First-principles data

Q: What does DFT-LDA give for the (100) surface of AuK₅I₄ [I4/mmm, no. 139] (9.8 Å thin film) (remark: doubtful: it includes the strain energy of another functional's geometry)?
A: The surface energy is 0.3 J/m^2.